Calculated properties

Compound & Space group & Case & Theory & Remark & ΔE_sub [eV] \\
\hline
Heusler MnCo2Sn & - & Ta_Sn, site fraction 1/8 & SevenNet-0 (machine-learned potential) & - & -0.9 \\
RuAl2 & I4/mmm & As_Ru, site fraction 1/9 & DFT (PBEsol) & - & 3.7 \\
calcium tin oxide (CaSnO3) & Pnma & Na_Ca, site fraction 1/8 & HSE06 hybrid DFT & doubtful: it includes the strain energy of another functional's geometry & 5.9 \\
Cu2SiSe4 & I-42m & Br_Se, site fraction 1/20 & HSE06 hybrid DFT & doubtful: it includes the strain energy of another functional's geometry & -0.8 \\
BaHf4S8 & R-3m & Cl substituting for S (site 2 of 2), 1 in 16 & vdW-DF-cx & doubtful: it includes the strain energy of another functional's geometry & 0.4 \\
Ag3In & C2/m & Cd_In, site fraction 1/8 & DFT (PBEsol) & - & 0.0 \\
CaIn5O8 & F-43m & Sn_In (4-fold site), site fraction 1/20 & HSE06 hybrid DFT & doubtful & 0.4 \\
Ga3PAsSb & P21 & Sn_Sb, site fraction 1/8 & DFT-LDA & doubtful & 0.6 \\
gamma titanium monoaluminide & - & Co_Al, site fraction 1/16 & vdW-DF-cx & doubtful: it includes the strain energy of another functional's geometry & 0.4 \\
w-boron nitride & P63mc & As_B, site fraction 1/36 & PET-MAD-S 1.6 (machine-learned potential) & - & 7.4 \\
Y4Rh3Pd & P4/mmm & Ir_Rh (site 3 of 3), site fraction 1/12 & MACE-MPA-0 (machine-learned potential) & - & 0.0 \\
In5AlNP5 & P1 & C_N, site fraction 1/4 & N12 & doubtful: it includes the strain energy of another functional's geometry & 2.2 \\
Cd5Zn2Se3Te4 & P1 & Mg_Cd (site 5 of 5), site fraction 1/10 & DFT (PBEsol) & - & -1.1 \\
CaMgZn2Al2 & P-3m1 & Ga_Zn, site fraction 1/12 & DFT (PBEsol) & - & -0.3 \\
CaGeO3 wollastonite & P-1 & Mn substituting for Ge (site 2 of 3), 1 in 6 & r2SCAN meta-GGA & - & 0.8 \\
In2Ge2O7 & Fd-3m & Li substituting for Ge, 1 in 8 & HSE06 hybrid DFT & - & 7.7 \\